With PBEsol+D3(BJ), we obtain for a chalcopyrite CdGeAs₂(110) slab (I-42d) (8.4 Å thin film) an electron affinity of 4.34 eV.
With PBEsol, we obtain for neutral antisite sodium on the lithium sublattice in NaLiNb₂O₆ (R3) (pure-element reservoirs, 40-atom supercell) a formation energy of 0.38 eV.
Calculations on neutral antisite germanium on the silicon sublattice in GeSiO₄ (C222₁) (pure-element reservoirs, 24-atom supercell) with SevenNet-l3i5 (machine-learned potential) yield a formation energy of 3.50 eV.
Calculations on a phosphorus dopant on a sulfur site (next to 3 W) in WVS₂Se₂ (P3m1) (substitution level 1/8) with PBEsol (remark: doubtful: it includes the strain energy of another functional's geometry) yield a substitution energy of 1.80 eV.
With PBE, we obtain for WC-type MoN a lattice constant a of 2.873 Å, a lattice constant c of 2.852 Å, a density of 8.954 g/cm³, a mean distance to the nearest neighbour of 2.188 Å and a shortest distance between two atoms of 2.188 Å. In experiments on it, a = 2.86, c = 2.8 Å (Bh (WC type)). In experiments on MoN (hexagonal), the density is 9.18 g/cm³ (theoretical density).
Calculations on TiTa₃C₃ (R3m) with PBEsol yield a density of states within about 0.4 eV of the Fermi level of 0.417 states/eV per atom.
With r2SCAN, we obtain for a neutral Mg vacancy (site 6 of 8) in MgS (P3m1) (64-atom cell) a mean outward shift of the defect site's first shell of neighbours of 0.220 Å and a largest shift of a host atom of 0.322 Å.
Calculations on the (11-20) surface of CuInO2 (P3m1) (3.4 Å film) with PBE yield an ionization energy of 4.91 eV.
Calculations on an Y₄CdAs₄S(11-20) slab (R3m) (9.0 Å thin film) with PBE yield an ionization energy of 4.46 eV.
Calculations on a (11-20) slab of CdS (about 8 Å thick, with tellurium in place of the outermost sulfur) with LDA yield a computed band gap of 1.66 eV.
Calculations on SrInCdSb₂ (P3m1) with PBEsol yield a formation energy of -0.42 eV/atom.
With r2SCAN, we obtain for an alpha-CdSO₄(100) slab (13.0 Å thin film) a surface energy of 0.48 J/m2.
With PBEsol, we obtain for a neutral Si-on-Ge antisite in wurtzite SiGe (P63mc) (48-atom cell, Ge-rich) (remark: doubtful: it includes the strain energy of another functional's geometry) a formation energy of -0.09 eV.
With PW91, we obtain for Pb substituting for Al in Li2AgAl (F-43m) (1 in 8) a substitution energy of 0.09 eV.
Calculations on a gold dopant on a ruthenium site in RuCoNi (P3m1) (with 25% gold) with r2SCAN+rVV10 yield a density of states within about 0.4 eV of the Fermi level of 1.061 states/eV per atom, a spin polarisation near the Fermi level of -45.18 %, a net spin moment of the cell of 12.13 μB and a largest spin moment on one atom of 2.045 μB.
Calculations on a barium dopant on an yttrium site in YScIn₂N₄ (R3m) (substitution level 1/4) with LDA (remark: doubtful: the moment doesn't fit the electron count, so bands are partly filled on this k-mesh) yield a computed widest gap near the Fermi level of 0.775 eV and a computed gap between filled and empty levels of 0.000 eV.
Calculations on the (100) surface of ZrPtSi2 (Pmn21) (6.1 Å film) with LDA yield a work function of 4.51 eV.
With r2SCAN, we obtain for a neutral Si-on-C antisite (site 5 of 5) in TaSi4C5 (R3m) (40-atom cell, from the pure elements) a formation energy of 3.87 eV.
With LDA, we obtain for orthorhombic PtGe a density of states within about 0.2 eV of the Fermi level of 0.248 states/eV per atom.
With GFN1-xTB (tight binding), we obtain for NbMo₃Se₈ (Pmm2) (remark: doubtful: it relaxed to a cell whose proportions differ from the given one's by over 8%) a density of states within about 0.4 eV of the Fermi level of 0.318 states/eV per atom.
With SevenNet-l3i5+D3(BJ) (machine-learned potential), we obtain for a neutral missing aluminum atom in InAlN₂ (P3m1) (pure-element reservoirs, 36-atom supercell) a formation energy of 8.91 eV.
With HSE06@PBE, we obtain for a MgHgTe₂(11-20) slab (R3m) (9.2 Å thin film) an ionization energy of 5.78 eV.
Calculations on a freestanding sheet of Bi₂Te₂S (R3m) (3 monolayers) with LDA yield a cleavage energy of 0.47 J/m2.
With PBE, we obtain for a GaSb(110) slab (17.6 Å thin film) an electron affinity of 4.09 eV. Experiment gives the (110) surface of GaSb (F-43m) an electron affinity of 4.06 eV (single crystal, (110) face, photoelectric threshold minus gap).
Calculations on a lead dopant on an indium site in InAs (with 12.5% lead) with rev-vdW-DF2 yield a computed gap between filled and empty levels of 0.000 eV.
With PBE+D3(BJ), we obtain for BiSbSeTe2 (R3m) a lattice constant a of 4.241 Å, a lattice constant c of 29.27 Å, a density of 7.264 g/cm³, a mean distance to the nearest neighbour of 2.977 Å and a mean spacing of the layers of 9.758 Å.
Calculations on ScGaN₂ (P3m1) with PBE yield a lattice constant a of 3.391 Å, a lattice constant c of 5.313 Å, a density of 4.479 g/cm³, a mean distance to the nearest neighbour of 2.007 Å and a shortest distance between two atoms of 1.966 Å.
With LAK, we obtain for a freestanding sheet of PdSeO₃ (P2₁/m) (1-layer-thick film) an ionization energy of 5.50 eV.
With PBEsol, we obtain for a neutral Br-on-P antisite in RbTiPBr2 (P-6m2) (35-atom cell, from the pure elements) a formation energy of -1.74 eV.
Calculations on a L10 NiFe(110) slab (P4/mmm) (5.2 Å thin film) with PBEsol yield a mean distance to the nearest neighbour of 2.440 Å, a distance between the film's outermost nuclei of 3.456 Å and a shortest distance between two atoms of 2.428 Å.
Calculations on a bismuth dopant on a silicon site in Ag₂SiTeO₆ (R3) (substitution level 1/4) with r2SCAN yield a computed widest gap near the Fermi level of 1.115 eV and a computed gap between filled and empty levels of 0.000 eV.
With PBE+D3(BJ), we obtain for W3MoS6Se2 (Cm) a volume of 18.0 Å³/atom.